Simulation summary

r2SCAN+rVV10 run on non-crystalline SiO2, one Ar atom, at the transition state in the bottleneck of one simulation cell, within a ring of 8 Si and 8 O, centered 2.03 Å from the nearest atom of the unperturbed glass, shortest contact Ar···O 2.62 Å (remark: a learned potential made the glass) finished: net Bader charge of the argon atom = 0.00 e, max. glass-atom displacement = 0.65 Å, strain energy E_strain of the host glass = 0.67 eV
r2SCAN+rVV10 run on borophosphosilicate glass (BPSG) with 3 B and 2 P atoms per 14 Si atoms (Si28B6P4O75 cell), one Ar atom, at one cell's bottleneck, in a ring of 5 Si, 3 B, 2 P and 10 O atoms, centred 1.95 Å from the nearest atom of the undisturbed glass, closest contact Ar to B 2.56 Å, at the transition state (remark: the glass is a bond-switching model) finished: net Bader charge of the argon atom = 0.00 e, max. glass-atom displacement = 0.94 Å, strain energy E_strain of the host glass = 0.81 eV
r²SCAN run on cubic ScAl3 [Pm-3m, No. 221], V_Al–Ar complex, Ar coordinated by 4 Sc and 8 Al finished: Ar Bader charge = -0.30 e, argon atomic volume V from Bader partitioning = 18.2 Å³
r2SCAN+rVV10 run on non-crystalline Si3N4, one Ar atom, saddle point at one simulation cell's bottleneck, ring of 5 Si + 5 N, centred 2.03 Å from the closest atom of the pristine glass, closest contact Ar···Si 2.40 Å (remark: a learned potential made the glass; bonds of the glass change) finished: net Bader charge of the argon atom = -0.12 e, max. glass-atom displacement = 0.65 Å, strain energy E_strain of the host glass = 2.66 eV